{"compound": "CuCl(110) slab", "system": "ligand transfer Cl* + HI → I* + HCl, which hands I to a top Cu atom (originally bonded to 3 Cl), 1.60 nm² slab cell", "method": "ωB97M-V//r2SCAN+rVV10", "remark": "not checked against measurements; includes a rearrangement after desorption; the whole slab distorted, so it may not be the real surface", "product desorption energy [eV]": -0.56}
{"compound": "bare rutile SnO2(110)", "system": "ordered monolayer of the amine C10H6F17N (R-NH2 → RNH2*, R = 1H,1H,2H,2H-perfluorodecyl)", "method": "r2SCAN+rVV10 on rev-vdW-DF2 geometries", "remark": "not checked against measurements; sensitive to the slab's thickness; a small difference, which magnifies errors", "reaction energy per additional molecule as coverage goes from 1.86 to 2.33 nm⁻² (negative if favourable) [eV]": -3.2, "reaction energy per additional molecule as coverage goes from 2.33 to 3.11 nm⁻² (negative if favourable) [eV]": -2.1}
{"compound": "bare AlN (10-10) substrate", "system": "I atom (bonded to Si, and to Al of the surface) of intact adsorbed SiH2I2, adsorbed at an areal density of 1.08/nm²", "method": "PBEsol ΔSCF on r2SCAN+rVV10 geometries", "remark": "not checked against measurements; at best metastable, as a reacted form is lower", "I 3d5/2 BE shift (reference: I attached to Si in SiH2I2 vapor) [eV]": -1.72}
{"compound": "alpha-Al2O3", "space_group": "R-3c", "system": "Cr on Al's site, charge -2, spin 5/2, about C3 symmetry, nucleus: Al with 6 O at 1.78 to 2.00 Å, 3.85 Å from the atom with the most spin, mean of 3 alike", "method": "r2SCAN on HSE06 geometries", "²⁷Al C_Q [MHz]": -5.83, "spin-up minus spin-down electron count in the atom's Voronoi cell [electrons]": 0.002}
{"compound": "gaseous PdOF", "system": "name: fluorooxopalladium", "method": "G0W0@ωB97X-D3(BJ)//ωB97X-D3(BJ)", "remark": "not checked against measurements", "E_B of occupied level 1 (numbered from the HOMO, degenerate levels grouped) [eV]": 11.2, "E_B of occupied level 2 (numbered from the HOMO, degenerate levels grouped) [eV]": 11.8, "E_B of occupied level 3 (numbered from the HOMO, degenerate levels grouped) [eV]": 12.3, "E_B of occupied level 4 (numbered from the HOMO, degenerate levels grouped) [eV]": 12.4, "E_B of occupied level 5 (numbered from the HOMO, degenerate levels grouped) [eV]": 12.9, "E_B of occupied level 6 (numbered from the HOMO, degenerate levels grouped) [eV]": 13.6}
{"compound": "the reaction SiHCl3* → SiHCl2* + Cl* on Si-terminated NbSi2(10-12) precovered with 16.3 F per nm²", "system": "1.53 nm² cell", "method": "rev-vdW-DF2", "remark": "not checked against measurements; the surface itself rearranges; the layer rearranges into a higher form than its reference, and a lower one may exist; an adsorbed state may be short-lived; the layer has a lower arrangement that the search missed; may include a further rebuilding of the surface", "reaction energy relative to isolated adsorbed species, without coadsorbate interactions [eV]": 1.56}
{"compound": "Ni3Si", "space_group": "Pm-3m", "system": "Fe migration by the interstitial mechanism", "method": "PBEsol on r2SCAN geometries", "remark": "not checked against measurements", "E_m in the (001) plane [eV]": 0.31, "migration energy for three-dimensional diffusion [eV]": 1.32, "highest saddle-point energy along the Fe diffusion path relative to bulk Fe [eV]": 4.54, "energy of the true interstitial relative to the lowest-energy configuration, in which it occupies a host site [eV]": 0.13, "interstitial migration energy E_m along a path that never takes a substitutional site [eV]": 1.09}
{"compound": "bond cleavage in Mo(NH3)P(PF3)3* yielding Mo(NH3)(PF3)3* and P* on the Mo/N-terminated (001) facet of β-phase Mo2N", "method": "r2SCAN+rVV10//rev-vdW-DF2", "remark": "the same calculation in rev-vdW-DF2 missed its lab check; the barrier may be too low, as DFT didn't follow the whole path", "forward activation barrier from the adsorbed reactant [eV]": 0.23}